DFT results

Crystal; Space group; Theory; Result; lab value
Ge3AsTe4; #44; r2SCAN+rVV10; "density 6.40 g/cm³; energy above competing phases 84 meV/atom; cohesive energy 3.13 eV/atom; states at Fermi level 0.32 per eV per atom"; -
strontium protactinium nitride (Sr2PaN3); #12; r2SCAN+rVV10; "density 7.21 g/cm³; energy above competing phases -109 meV/atom; cohesive energy 5.71 eV/atom"; -
Ba3Ge2Se2; P2/c; r²SCAN; "density 4.61 g/cm³; energy above competing phases 111 meV/atom; cohesive energy 4.23 eV/atom"; -
trirutile VTa2O6; -; r2SCAN+U; "density 8.09 g/cm³; energy above competing phases -60 meV/atom"; -
Nb5ScMg5SiO21; #1; r2SCANh; "density 4.02 g/cm³; energy above competing phases 59 meV/atom"; -
Sc7Ge2S6; Fm-3m; r²SCAN; "density 3.65 g/cm³; energy above competing phases -20 meV/atom; cohesive energy 5.47 eV/atom; states at Fermi level 0.17 per eV per atom"; -
bismuth oxide (Bi2O3); #86; r²SCAN; "density 9.07 g/cm³; cohesive energy 3.86 eV/atom"; "Bi2O3 (P21/c): cohesive energy = 3.61 eV per atom (heats of formation); Bi2O3 (bismite, P21/c): density = 9 g/cm³"
CaMgBiI; P-3m1; r2SCAN+rVV10; "density 4.87 g/cm³; energy above competing phases 13 meV/atom; cohesive energy 3.12 eV/atom"; -
cubic V2FeO4; -; r2SCAN+U; "density 4.83 g/cm³; energy above competing phases -31 meV/atom"; density = 4.89 g/cm³ (spinel, X-ray density)
YYb2LiSeS3; #62; r²SCAN; "density 5.83 g/cm³; energy above competing phases 14 meV/atom; cohesive energy 4.88 eV/atom; states at Fermi level 0.29 per eV per atom"; -
Li3Ga2O6B; #36; r2SCAN+rVV10; "density 3.69 g/cm³; cohesive energy 5.19 eV/atom"; -
Tc-Pd-Au compound TcPd6Au; #12; GGA-PBEsol; "density 13.18 g/cm³; states at Fermi level 1.18 per eV per atom"; -